DFT results

VNi$_3$Se$_4$ (P$\bar{4}$3m, no. 215) by PBEsol => lattice parameter a 5.327 Å
SnAl$_4$O$_7$ (Pmn2$_1$, no. 31), point defect P$_{O}$ (site 4 of 4), 1/28 substitution by HSE06 => lattice parameter a 12.75 Å, b-axis length 5.237 Å, c-axis lattice parameter 5.142 Å, mean dopant-site bond length (CN = 3) 2.287 Å, atomic volume change ΔΩ/Ω$_0$ 4.150 %
MgZnCo$_4$S$_8$ (F$\bar{4}$3m, no. 216) by r2SCAN => lattice parameter a 9.672 Å
MoSi2-type Ti2Pd (I4/mmm), Re substituting for Pd, 1 in 9 by r2SCAN => lattice parameter a 3.096 Å, c-axis lattice parameter 9.925 Å, mean dopant-site bond length (CN = 8) 2.690 Å, atomic volume change ΔΩ/Ω$_0$ -0.430 %
MgYZn$_4$ (P6/mmm, no. 191), point defect Sn$_{Mg}$, 1/6 substitution by r2SCAN => lattice parameter a 4.308 Å, c-axis lattice parameter 6.832 Å, mean dopant-site bond length (CN = 14) 3.012 Å, atomic volume change ΔΩ/Ω$_0$ 0.523 %
HfPdCu (P4/nmm, no. 129) by r2SCAN => lattice parameter a 3.389 Å, c-axis lattice parameter 8.346 Å
MnCo2Pb (Fm-3m) by PBEsol => lattice parameter a 6.006 Å, theoretical density 11.65 g/cm3, mean NN distance 2.601 Å, mean interatomic distance between lead and its 8 nearest neighbouring atoms 2.601 Å
Ru$_9$Ir$_7$ (P3m1, no. 156), point defect Au$_{Ru}$ (site 8 of 9), 11.1% Au substitution by r2SCAN => lattice parameter a 2.722 Å, c-axis lattice parameter 35.08 Å, mean dopant-site bond length (CN = 12) 2.828 Å, atomic volume change ΔΩ/Ω$_0$ 1.861 %